Computed values

At the ωB97M-V//ωB97X-D3(BJ) level, the gas-phase dissociative ionization e⁻ + LaCp2Br → LaCp2⁺ + Br + 2 e⁻ (remark: not checked against measurements) shows a thermodynamic threshold (T = 0 K) of 9.35 eV.
According to HSE06, Si on B's site next to a vacancy of B in h-BN (P63/mmc) (at the measured lattice, charge -1, spin 1/2, about C1 symmetry, nucleus: N with 2 B at 1.42 to 1.58 Å and 1 Si at 1.64 Å, part of the defect, 2.81 Å from the atom with the most spin) has a ¹⁴N Fermi contact hyperfine constant of -0.60 MHz, a dipolar hyperfine coupling T of ¹⁴N (A∥ = A_iso + 2T) of 0.49 MHz, a quadrupolar coupling constant CQ for nitrogen-14 of -2.48 MHz, a quadrupole asymmetry parameter of 0.40, an atomic spin population (Voronoi partitioning) of 0.004 electrons and a p-orbital spin population in the atom's PAW sphere of 0.003 electrons.
At the harmonic transition-state theory on r2SCAN+rVV10//rev-vdW-DF2 level, SiH3OC(CH3)(CHC(CH3)(O))* → acac* + SiH3* on Pt(111) (acac: acetylacetonate) (remark: the same calculation in rev-vdW-DF2 missed its lab check on barriers; the path may rise further; it probably has a faster way to split; only an estimate, as no saddle converged; further bonds break past the saddle) shows a log10 of the backward rate constant in site⁻¹ s⁻¹ at 300 °C and unit coverages of 7.5 and a log10 of the reactive sticking coefficient at 300 °C of 0.0.
According to r2SCAN+rVV10, an Al atom (in C2H6Al; bonded to 2 C, and to 2 O of the surface) of the adsorbed product of the step O-H* + AlMe3 → O-AlMe2* + CH4 on GaAs(110) with coadsorbed OH and H, one on each first-layer Ga and As atom, respectively (coverage 0.74 per nm²) (remark: the surface is metastable, as it has a lower form; the product may have lower forms) has an aluminum–carbon bond length of 1.98 Å, a length of the shortest bond from aluminum to surface oxygen of 1.76 Å, a d_max(Al–O_surf) of 1.94 Å and a z coordinate relative to the highest non-hydrogen atom of the slab without adsorbate of 1.1 Å.
At the PBEsol level, diffusion of the O self-interstitial in bulk rock-salt MgO (charge 0) (remark: the same calculation in r2SCAN missed its lab check) shows a migration energy barrier of 1.03 eV.
According to r2SCAN+rVV10, a shorted ZrO2 FeCAP (Pca21 phase, (001) orientation) with WSi2(110) on both sides (8 cation planes thick, tetragonal WSi2 strained to fit the film, abrupt single-domain model, polarization counted from cubic fluorite) (remark: this method missed its lab check; the electrode is strained by up to 7.2%; includes any change in the interface's bonding) has a ferroelectric modulation of the electron barrier height (polarisation away from minus towards the electrode) of -1.06 eV and a λ_eff of -0.069 Å.
At the ωB97M-V//ωB97X-D3(BJ) level, the gas-phase abstraction Cu(iPr-amd) + NH2 → Cu(CH3CH(CH2)NC(CH3)NCH(CH3)CH3) + NH3 (iPr-amd: N,N'-diisopropylacetamidinate) (remark: this method missed its lab check on activation energies; the saddle lies below the separated products) shows an enthalpy of the doublet transition state relative to the separated reactants at 298 K of -50.3 kJ mol⁻¹.
According to HSE06 on r2SCAN geometries, a Zn atom (bonded to 4 O; 2.33 Å from the defect) at an O vacancy (charge +2; the missing O was bonded to 1 Ga and 3 Zn; nearest metals Zn at 2.3 Å, Zn at 2.4 Å, Zn at 2.7 Å, Ga at 3.0 Å and Ga at 3.5 Å) in amorphous Ga-Zn oxide (Ga:Zn = 1:2) (remark: such values missed their lab check; a learned potential made the glass) has a ⁶⁷Zn C_Q of -26.2 MHz.
At the r2SCAN+rVV10 level, the band of the torsion of SiH bonded to Ge (mixed with the bend of H bonded to two Si; one mode per cell) at the reacting site after the step SiH2Cl* → SiH* + HCl(g) (at two bonded surface atoms (Ge-SiH2Cl and Ge-H)) on Si(110) covered with hydrogen except at the reacting site (1.3 nm² cell) (remark: not checked against measurements; the product may have lower forms) shows an IR intensity per cell with the field normal to the surface of 1.7 km/mol.
According to r2SCAN, an O atom (bonded to 3 In; 3.75 Å from the defect) at an O vacancy holding one H (charge +1; as H on metal; the missing O was bonded to 4 In; nearest metals In at 2.0 Å, In at 2.3 Å, In at 2.4 Å, In at 2.8 Å and In at 4.0 Å) in In2O3 in the amorphous state (remark: such values missed their lab check; a learned potential made the glass) has a C_Q(¹⁷O) of 5.56 MHz and a η (EFG) of 0.60.
According to r2SCAN-D4//ωB97X-D3(BJ), the gas-phase ligand exchange Ti(N(CH3)2)3Cp + AlCl3 → Ti(N(CH3)2)3Cl + AlCpCl2 (remark: not checked against measurements; the saddle lies below the separated products; a lower saddle may exist; a far lower saddle may exist) has a ΔH‡(298 K) relative to separated reactants on the singlet surface of -11.3 kJ mol⁻¹.
At the optB88-vdW//rev-vdW-DF2 level, the reaction CO* → C* + O* on Ru/Si-terminated CsCl-type RuSi(110) precovered with 14.4 Si per nm² (0.97 nm² cell) (remark: the same calculation in rev-vdW-DF2 missed its lab check on clean surfaces' barriers; an adsorbed state may be short-lived; the surface itself rearranges) shows an activation energy from the adsorbed reactant of 1.04 eV.